Computed values

Q: What does DFT-r2SCAN give for Y4TlIn3 (P4/mmm, no. 123)?
A: The unscreened Drude plasma frequency ħω_p is 3.67 eV, the lowest of the three principal unscreened plasma energies is 3.43 eV, the lowest bulk plasmon energy is 12.10 eV, the quasi-static Q_LSPR (−ε1/ε2) at 633 nm is 0.18, the fraction of incident sunlight absorbed by an opaque specimen is 39 % and the visible light transmittance of a 10 nm film is 19 %.

Q: What does DFT-r2SCAN give for CoGa3 (P42/mnm, no. 136)?
A: The unscreened Drude plasma frequency ħω_p is 2.51 eV, the lowest bulk plasmon energy is 14.79 eV, the fraction of incident sunlight absorbed by an opaque specimen is 51 %, the visible light transmittance of a 10 nm film is 21 %, the width of the hyperbolic region is 0.00 eV and the interband ε2 averaged over 800–2500 nm is 23.

Task: estimate the DFT-r2SCAN result for Y2ScZnO (P4/mmm, no. 123).
Answer: unscreened Drude plasma frequency ħω_p 3.10 eV, lowest of the three principal unscreened plasma energies 2.96 eV, lowest bulk plasmon energy 4.78 eV, spectral width of the transmission window above the plasmon 0.00 eV, fraction of incident sunlight absorbed by an opaque specimen 48 % and visible light transmittance of a 10 nm film 23 %

Q: What does DFT-r2SCAN give for CaPd12 (P6/mmm, no. 191)?
A: The unscreened Drude plasma frequency ħω_p is 4.13 eV, the lowest bulk plasmon energy is 7.73 eV, the quasi-static Q_LSPR (−ε1/ε2) at 633 nm is 0.51, the fraction of incident sunlight absorbed by an opaque specimen is 33 %, the visible light transmittance of a 10 nm film is 25 % and the width of the hyperbolic region is 0.00 eV.

Task: estimate the DFT-r2SCAN result for SrPd2Au (R-3m, no. 166).
Answer: unscreened Drude plasma frequency ħω_p 3.02 eV, lowest of the three principal unscreened plasma energies 2.81 eV, lowest bulk plasmon energy 7.37 eV, quasi-static Q_LSPR (−ε1/ε2) at 633 nm 0.15, fraction of incident sunlight absorbed by an opaque specimen 44 % and visible light transmittance of a 10 nm film 25 %

Task: estimate the DFT-r2SCAN result for Rh2Be7 (Cmcm, no. 63).
Answer: unscreened Drude plasma frequency ħω_p 4.90 eV, lowest of the three principal unscreened plasma energies 3.65 eV, lowest bulk plasmon energy 21.59 eV, quasi-static Q_LSPR (−ε1/ε2) at 633 nm 0.19, fraction of incident sunlight absorbed by an opaque specimen 39 % and visible light transmittance of a 10 nm film 27 %

Task: estimate the DFT-r2SCAN result for ScGa5Al (P4/mmm, no. 123).
Answer: unscreened Drude plasma frequency ħω_p 7.20 eV, lowest of the three principal unscreened plasma energies 6.81 eV, lowest bulk plasmon energy 14.20 eV, quasi-static Q_LSPR (−ε1/ε2) at 633 nm 0.89, fraction of incident sunlight absorbed by an opaque specimen 23 % and visible light transmittance of a 10 nm film 18 %

Task: estimate the DFT-r2SCAN result for Sr2Ni4GeP3 (P-4m2, no. 115).
Answer: unscreened Drude plasma frequency ħω_p 4.41 eV, lowest of the three principal unscreened plasma energies 3.23 eV, lowest bulk plasmon energy 16.44 eV, quasi-static Q_LSPR (−ε1/ε2) at 633 nm 0.41, fraction of incident sunlight absorbed by an opaque specimen 43 % and visible light transmittance of a 10 nm film 46 %

Task: estimate the DFT-r2SCAN result for ordered Sr0.5Ca0.5Zn2 (F-43m, no. 216).
Answer: unscreened Drude plasma frequency ħω_p 5.55 eV, lowest bulk plasmon energy 10.99 eV, quasi-static Q_LSPR (−ε1/ε2) at 633 nm 2.0, fraction of incident sunlight absorbed by an opaque specimen 24 %, visible light transmittance of a 10 nm film 38 % and interband ε2 averaged over 800–2500 nm 39

Task: estimate the DFT-r2SCAN result for Pt12AlSn3 (P4/mmm, no. 123).
Answer: unscreened Drude plasma frequency ħω_p 2.08 eV, lowest of the three principal unscreened plasma energies 1.33 eV, lowest bulk plasmon energy 22.53 eV, fraction of incident sunlight absorbed by an opaque specimen 41 %, visible light transmittance of a 10 nm film 10 % and width of the hyperbolic region 0.00 eV

Q: What does DFT-r2SCAN give for FePdAl2 (P4/mmm)?
A: The unscreened Drude plasma frequency ħω_p is 3.98 eV, the lowest of the three principal unscreened plasma energies is 2.41 eV, the lowest bulk plasmon energy is 18.98 eV, the fraction of incident sunlight absorbed by an opaque specimen is 48 %, the visible light transmittance of a 10 nm film is 23 % and the width of the hyperbolic region is 0.00 eV.

Task: estimate the DFT-r2SCAN result for YScAl (P-62m, no. 189).
Answer: unscreened Drude plasma frequency ħω_p 2.80 eV, lowest of the three principal unscreened plasma energies 1.08 eV, lowest bulk plasmon energy 13.23 eV, quasi-static Q_LSPR (−ε1/ε2) at 633 nm 0.35, fraction of incident sunlight absorbed by an opaque specimen 46 % and visible light transmittance of a 10 nm film 36 %

Q: What does DFT-r2SCAN give for Sc3RhAl3Si2 (P-62m, no. 189)?
A: The unscreened Drude plasma frequency ħω_p is 2.79 eV, the lowest bulk plasmon energy is 16.43 eV, the fraction of incident sunlight absorbed by an opaque specimen is 50 %, the visible light transmittance of a 10 nm film is 23 %, the width of the hyperbolic region is 0.00 eV and the interband ε2 averaged over 800–2500 nm is 18.

Q: What does DFT-r2SCAN give for MgHfRhZn (F-43m, no. 216)?
A: The unscreened Drude plasma frequency ħω_p is 5.01 eV, the lowest bulk plasmon energy is 13.66 eV, the fraction of incident sunlight absorbed by an opaque specimen is 43 %, the visible light transmittance of a 10 nm film is 39 % and the interband ε2 averaged over 800–2500 nm is 31.

Task: estimate the DFT-r2SCAN result for YRh4Ag (F-43m, no. 216).
Answer: unscreened Drude plasma frequency ħω_p 4.67 eV, lowest bulk plasmon energy 9.40 eV, quasi-static Q_LSPR (−ε1/ε2) at 633 nm 0.62, fraction of incident sunlight absorbed by an opaque specimen 29 %, visible light transmittance of a 10 nm film 23 % and interband ε2 averaged over 800–2500 nm 65

Task: estimate the DFT-r2SCAN result for V2CoPtH (P4/mmm, no. 123).
Answer: unscreened Drude plasma frequency ħω_p 4.52 eV, lowest of the three principal unscreened plasma energies 4.11 eV, lowest bulk plasmon energy 13.69 eV, fraction of incident sunlight absorbed by an opaque specimen 36 %, visible light transmittance of a 10 nm film 12 % and width of the hyperbolic region 0.00 eV